{"formula": "amorphous ternary oxide containing gallium and zinc in a mole ratio of 1 to 2", "case": "Zn atom (bonded to 4 O; 2.44 Å from the defect) at an O vacancy (charge +2; the missing O was bonded to 1 Ga and 3 Zn; nearest metals Zn at 2.3 Å, Zn at 2.4 Å, Zn at 2.7 Å, Ga at 3.0 Å and Ga at 3.5 Å)", "xc": "DFT-r2SCAN", "remark": "not checked against measurements; a learned potential made the glass; without the cell's charged background, about 0.2 eV higher per unit of positive charge; with the core hole its sign may differ", "initial-state Zn 1s binding energy relative to the average for zinc in the defect-free film [eV]": 0.05, "initial-state Zn 1s core-level shift (CLS) from the same atom's binding energy in the pristine structure [eV]": -0.37}
{"formula": "InGaZnO₄ in the amorphous phase", "case": "Zn atom (neighbours O at 1.96, 2.08 and 2.12 Å; H at 1.62 Å; nearest metal Zn at 2.88 Å; 1.62 Å from the defect) at an O vacancy with one H 4.0 Å away (charge -1; as H on metal; the missing O was bonded to 1 In, 1 Ga and 1 Zn; the metals nearest to the vacant site are Ga at 1.4 Å, In at 1.7 Å, Zn at 2.2 Å, Zn at 3.3 Å and In at 3.5 Å)", "xc": "DFT-r2SCAN", "remark": "not checked against measurements; a learned potential made the glass; metals trap two of the electrons, and in HSE06 such forms are almost never as stable as charge +1; without the cell's charged background, about 0.2 eV higher per unit of positive charge; with the core hole its sign may differ", "initial-state Zn 1s binding energy relative to the average for zinc in the defect-free film [eV]": 0.46, "initial-state Zn 1s core-level shift (CLS) from the same atom's binding energy in the pristine structure [eV]": 0.56}
{"formula": "amorphous ternary oxide containing gallium and zinc in a mole ratio of 1 to 5", "case": "Zn atom (with a share of the trapped electrons; neighbours O at 1.94, 2.01 and 2.22 Å; nearest metal Zn at 2.32 Å; 2.02 Å from the defect) at an O vacancy holding one H (charge -1; as H on metal; the missing O was bonded to 5 Zn; nearest metals Zn at 2.0 Å, Zn at 2.0 Å, Zn at 2.2 Å, Zn at 2.4 Å and Zn at 2.5 Å)", "xc": "DFT-r2SCAN", "remark": "not checked against measurements; a learned potential made the glass; it may ionize in a larger cell; metals trap two of the electrons, and in HSE06 such forms are almost never as stable as charge +1; without the cell's charged background, about 0.2 eV higher per unit of positive charge; with the core hole its sign may differ", "initial-state Zn 1s binding energy relative to the average for zinc in the defect-free film [eV]": 0.44, "initial-state Zn 1s core-level shift (CLS) from the same atom's binding energy in the pristine structure [eV]": 0.03}
{"formula": "amorphous In-Ga-Zn-O (In:Ga:Zn = 1:1:2)", "case": "Zn atom (bonded to 4 O; 3.58 Å from the defect) at interstitial H (charge -1; as H on metal; nearest metals Zn at 1.6 Å, Ga at 1.8 Å, Zn at 2.9 Å, Ga at 3.0 Å and Ga at 3.3 Å)", "xc": "DFT-r2SCAN", "remark": "not checked against measurements; a learned potential made the glass; usually not the lowest form at this charge; includes a lasting rearrangement of the glass; without the cell's charged background, about 0.2 eV higher per unit of positive charge; with the core hole its sign may differ", "initial-state Zn 1s binding energy relative to the average for zinc in the defect-free film [eV]": 0.05, "initial-state Zn 1s core-level shift (CLS) from the same atom's binding energy in the pristine structure [eV]": -0.35}
{"formula": "amorphous In-Zn oxide (In:Zn = 1:3)", "case": "Zn atom (bonded to 4 O; to 3 O without the defect; 2.41 Å from the defect) at interstitial H (charge -1; as a hydroxyl; nearest metals Zn at 2.4 Å, Zn at 2.4 Å, Zn at 2.7 Å, Zn at 2.8 Å and Zn at 2.9 Å)", "xc": "DFT-r2SCAN", "remark": "not checked against measurements; a learned potential made the glass; it may ionize in a larger cell; metals trap two of the electrons, and in HSE06 such forms are almost never as stable as charge +1; includes a lasting rearrangement of the glass; without the cell's charged background, about 0.2 eV higher per unit of positive charge; with the core hole its sign may differ", "initial-state Zn 1s binding energy relative to the average for zinc in the defect-free film [eV]": 0.15, "initial-state Zn 1s core-level shift (CLS) from the same atom's binding energy in the pristine structure [eV]": -0.79}
{"formula": "amorphous In-Ga-Zn-O (In:Ga:Zn = 2:1:3)", "case": "Zn atom (bonded to 4 O; 3.31 Å from the defect) at an O vacancy holding one H (charge -1; as H on metal; the missing O was bonded to 1 Ga and 3 Zn; nearest metals Ga at 1.8 Å, Zn at 1.9 Å, Zn at 2.5 Å, Zn at 2.9 Å and Zn at 3.3 Å)", "xc": "DFT-r2SCAN", "remark": "not checked against measurements; a learned potential made the glass; it may ionize in a larger cell; metals trap two of the electrons, and in HSE06 such forms are almost never as stable as charge +1; without the cell's charged background, about 0.2 eV higher per unit of positive charge; with the core hole its sign may differ", "initial-state Zn 1s binding energy relative to the average for zinc in the defect-free film [eV]": -0.24, "initial-state Zn 1s core-level shift (CLS) from the same atom's binding energy in the pristine structure [eV]": -0.01}
{"formula": "amorphous In-Ga-Zn-O (In:Ga:Zn = 3:1:1)", "case": "Zn atom (neighbours O at 1.92, 1.96, 2.06, 2.23 and 2.23 Å; nearest metal Ga at 2.92 Å), no defects, quench #7", "xc": "DFT-r2SCAN", "remark": "not checked against measurements; a learned potential made the glass", "initial-state Zn 1s binding energy relative to the average for zinc in the defect-free film [eV]": 0.28}
{"formula": "amorphous In-Ga-Zn oxide (In:Ga:Zn = 3:1:2)", "case": "Zn atom (neighbours O at 1.88, 1.93, 1.99 and 2.11 Å; nearest metal Ga at 3.14 Å; 2.43 Å from the defect) at interstitial H (charge +1; as a hydroxyl; nearest metals Zn at 2.4 Å, In at 2.5 Å, Zn at 2.7 Å, In at 2.8 Å and Ga at 2.8 Å)", "xc": "DFT-r2SCAN", "remark": "not checked against measurements; a learned potential made the glass; without the cell's charged background, about 0.2 eV higher per unit of positive charge; with the core hole its sign may differ", "initial-state Zn 1s binding energy relative to the average for zinc in the defect-free film [eV]": 0.34, "initial-state Zn 1s core-level shift (CLS) from the same atom's binding energy in the pristine structure [eV]": 0.54}
{"formula": "amorphous In-Zn oxide (In:Zn = 1:5)", "case": "Zn atom (bonded to 4 O; 3.43 Å from the defect) at an O vacancy holding one H (charge +1; as H on metal; the missing O was bonded to 1 In and 3 Zn; nearest metals In at 2.0 Å, Zn at 2.1 Å, Zn at 2.3 Å, Zn at 3.1 Å and Zn at 3.2 Å)", "xc": "DFT-r2SCAN", "remark": "not checked against measurements; a learned potential made the glass; without the cell's charged background, about 0.2 eV higher per unit of positive charge; with the core hole its sign may differ", "initial-state Zn 1s binding energy relative to the average for zinc in the defect-free film [eV]": 0.05, "initial-state Zn 1s core-level shift (CLS) from the same atom's binding energy in the pristine structure [eV]": -0.13}
{"formula": "amorphous In-Ga-Zn-O (In:Ga:Zn = 3:2:1)", "case": "Zn atom (with a share of the trapped electrons; neighbours O at 1.97, 1.99 and 2.21 Å; nearest metal Ga at 2.34 Å; 2.04 Å from the defect) at an O vacancy (charge 0; the missing O was bonded to 1 In, 1 Ga and 2 Zn; nearest metals Ga at 1.7 Å, Zn at 2.0 Å, In at 2.4 Å, Zn at 2.5 Å and Ga at 3.2 Å)", "xc": "DFT-r2SCAN", "remark": "not checked against measurements; a learned potential made the glass; with the core hole its sign may differ", "initial-state Zn 1s binding energy relative to the average for zinc in the defect-free film [eV]": 0.68, "initial-state Zn 1s core-level shift (CLS) from the same atom's binding energy in the pristine structure [eV]": 0.31}
{"formula": "amorphous ternary oxide containing indium and zinc in a mole ratio of 1 to 2", "case": "Zn atom (bonded to 5 O; 3.18 Å from the defect) at an O vacancy holding two H (charge +2; as one H on metal and a hydroxyl; the missing O was bonded to 2 In and 2 Zn; nearest metals Zn at 1.9 Å, In at 2.4 Å, Zn at 2.7 Å, In at 2.7 Å and Zn at 3.1 Å)", "xc": "DFT-r2SCAN", "remark": "not checked against measurements; a learned potential made the glass; without the cell's charged background, about 0.2 eV higher per unit of positive charge; with the core hole its sign may differ", "initial-state Zn 1s binding energy relative to the average for zinc in the defect-free film [eV]": 0.21, "initial-state Zn 1s core-level shift (CLS) from the same atom's binding energy in the pristine structure [eV]": 0.10}
{"formula": "amorphous In-Ga-Zn-O (In:Ga:Zn = 1:1:4)", "case": "Zn atom (bonded to 4 O; 3.80 Å from the defect) at an O vacancy with one H 3.8 Å away (charge -1; as H on metal; the missing O was bonded to 1 In, 1 Ga and 2 Zn; the metals nearest to the vacant site are Zn at 1.6 Å, In at 1.6 Å, Zn at 2.1 Å, Zn at 2.4 Å and Ga at 2.9 Å)", "xc": "DFT-r2SCAN", "remark": "not checked against measurements; a learned potential made the glass; it may ionize in a larger cell; metals trap two of the electrons, and in HSE06 such forms are almost never as stable as charge +1; without the cell's charged background, about 0.2 eV higher per unit of positive charge; with the core hole its sign may differ", "initial-state Zn 1s binding energy relative to the average for zinc in the defect-free film [eV]": 0.15, "initial-state Zn 1s core-level shift (CLS) from the same atom's binding energy in the pristine structure [eV]": 0.15}